| Compound | Symmetry | Case | Theory | Remark | Result |
|---|---|---|---|---|---|
| Ca2Y4Au4ZnAgIn6 | No. 44 | - | PET-MAD-S 1.6 (machine-learned potential) | - | Hill shear modulus 28.71 GPa; E_VRH 75.62 GPa; maximum phonon frequency at Γ (simulation cell) 196.1 cm^-1; excess enthalpy over a mechanical mixture of Imm2 CaY2Au2AgIn3 and Imm2 CaY2Au2ZnIn3 -0.034 meV/atom; Poisson's ratio (Voigt–Reuss–Hill average) 0.317; longitudinal sound velocity v_l (polycrystalline) 3.571 km s⁻¹ |
| Zr2Pt9Sn | No. 123 | Cu at the Pt position (CuPt) (site 2 of 4), 1 in every 18 substituted | BEEF-vdW | - | density of electronic states g(E) within roughly 0.4 eV on either side of the Fermi level 0.309 states/eV per atom |
| osmium monosilicide (OsSi) | No. 221 | neutral vacancy on the Os sublattice (VOs), supercell size: 32 atoms, chemical potential limit: Si-rich | HSE06 | doubtful: it includes the strain energy of another functional's geometry | formation enthalpy 1.50 eV |
| CoSn4 | No. 125 | (100) surface plane, slab thickness = 12.4 Å | OFR2 | - | calculated E_g 0.00 eV |
| CuZnAs | No. 164 | (0001) surface plane, slab thickness = 21.6 Å | HSE06 | - | calculated E_g 0.00 eV |
| CoPS | P213 | O substituting for S, 1 in 8 | r²SCAN | - | unit cell dimension a 5.369 Å; avg. dopant–NN distance (4 neighbors) 2.156 Å; relative change in volume per atom -1.984 % |
| Sn3S3Se2Te | No. 8 | isolated sheet, layer count 1 | rVV10 | - | cleavage energy E_cl 0.37 J/m2 |
| face-centered cubic gold | - | substitutional Y impurity (YAu), 1 in every 27 substituted | LDA | - | density of electronic states g(E) within roughly 0.4 eV on either side of the Fermi level 0.333 states/eV per atom |